With r2SCAN+D4, we obtain for ThNF (P-3m1) a static ε_r of 17.0.